Computed values

| crystal | symmetry | case | functional | remark | result |
|---|---|---|---|---|---|
| MoVS3Se | P3m1 | neutral sulfur vacancy (site 3 of 6), 36-atom simulation cell | r2SCAN+D3(BJ) | - | D(E) averaged from about 0.4 eV below to about 0.4 eV above EF 0.196 states/eV per atom; spin polarization near EF 6.37 %; total spin magnetic moment of the cell 7.734 μB; highest spin magnetic moment among all atomic sites 1.607 μB |
| Sc5ZrN6 | C2/m | carbon at the nitrogen position (site 2 of 2), substituted fraction x = 1/18 | PBEsol | - | D(E) averaged from about 0.4 eV below to about 0.4 eV above EF 0.098 states/eV per atom |
| Hf2ZrC3 | P-3m1 | neutral carbon vacancy (site 3 of 4), 36-atom simulation cell | HISS | - | D(E) averaged from about 0.4 eV below to about 0.4 eV above EF 0.086 states/eV per atom |
| Sr4Ag | R-3m | gold at the silver position, substituted fraction x = 1/7 | BEEF-vdW | - | D(E) averaged from about 0.4 eV below to about 0.4 eV above EF 1.019 states/eV per atom |
| NiAs-type TiSe | - | tungsten at the titanium position, substituted fraction x = 1/18 | N12-SX | - | D(E) averaged from about 0.4 eV below to about 0.4 eV above EF 0.434 states/eV per atom |
| ScPd6Sn2 | P-62m | neutral O interstitial, 27-atom cell | PBEsol | - | D(E) averaged from about 0.4 eV below to about 0.4 eV above EF 0.350 states/eV per atom |
| Au5InGe | P4/mmm | silicon at the indium position, substituted fraction x = 1/4 | r2SCAN | - | D(E) averaged from about 0.4 eV below to about 0.4 eV above EF 0.302 states/eV per atom |
| Nb2Te3 | P21/m | neutral tellurium vacancy (5-fold site), 30-atom simulation cell | r2SCAN | - | D(E) averaged from about 0.4 eV below to about 0.4 eV above EF 0.481 states/eV per atom |
| V4Co5RhPt2 | Cm | - | PBEsol | doubtful: it relaxed to a cell whose proportions differ from the given one's by over 8% | D(E) averaged from about 0.4 eV below to about 0.4 eV above EF 1.070 states/eV per atom; E_mix (ref. V2Rh3Pt and V2Co3Pt, both Cmmm) 7.299 meV atom⁻¹ |
| BaZn2Bi2 | I4/mmm | - | r2SCAN | - | D(E) averaged from about 0.4 eV below to about 0.4 eV above EF 0.255 states/eV per atom |
| SrMgPdZn | R3m | potassium at the strontium position, substituted fraction x = 1/13 | rev-vdW-DF2 | - | D(E) averaged from about 0.4 eV below to about 0.4 eV above EF 0.487 states/eV per atom |
| La3Rh7Au2 | C2/m | - | HLE17 | - | D(E) averaged from about 0.4 eV below to about 0.4 eV above EF 0.943 states/eV per atom |